Calculated properties

Bi₂Te₂S (space group R3m), 2D sheet, 2L by PBE+D3(BJ) => hole conductivity effective mass (directional harmonic mean) 0.494 m0
Mg₃STe₂ (space group C2/m) by LAK => hole conductivity effective mass (directional harmonic mean) 0.373 m0
Janus SnSSe, 2D sheet, 2L by PBE+D3(BJ) => hole conductivity effective mass (directional harmonic mean) 0.413 m0
Cu₃AgCl₄ (space group P-43m) by DFT-PBE => hole conductivity effective mass (directional harmonic mean) 0.805 m0, Voigt–Reuss–Hill shear modulus 7.69 GPa, aggregate Young's modulus Y (VRH) 21.76 GPa, highest phonon frequency at q = 0 for the cell used in the calculation 219.7 cm-1, mixing enthalpy with respect to F-43m CuCl and F-43m AgCl 8.891 meV per atom, ν_H 0.415
YGaO3 (space group R3c) by DFT (LDA) => hole conductivity effective mass (directional harmonic mean) 2.370 m0, Voigt–Reuss–Hill shear modulus 73.24 GPa, aggregate Young's modulus Y (VRH) 190.8 GPa, highest phonon frequency at q = 0 for the cell used in the calculation 691.3 cm-1, ν_H 0.302, longitudinal sound velocity v_l (polycrystalline) 6.425 km/s
SnGeSeTe (space group P2₁/m) by DFT (LDA) => hole conductivity effective mass (directional harmonic mean) 0.357 m0
Y2Sc3InN6 (space group Pm) by DFT-PBE => hole conductivity effective mass (directional harmonic mean) 0.397 m0, mixing enthalpy with respect to Cmcm YSc₂N₃ and Cmcm YIn₂N₃ 13.96 meV per atom
Ba₄SnPbO₈ (space group Cmmm) by DFT (r2SCAN) (remark: doubtful) => hole conductivity effective mass (directional harmonic mean) 1.851 m0
Bi₂ScSbSe₂Te₄ (space group Pm) by PBE+D3(BJ) => hole conductivity effective mass (directional harmonic mean) 0.183 m0
HfZrN₂I₂ (space group R3m) by r2SCAN+rVV10 => hole conductivity effective mass (directional harmonic mean) 0.627 m0
rock-salt RbCl (space group Fm-3m) by LAK => hole conductivity effective mass (directional harmonic mean) 1.750 m0
BN (space group P-6m2), 2D sheet, 1-layer by GLLB-SC => hole conductivity effective mass (directional harmonic mean) 0.776 m0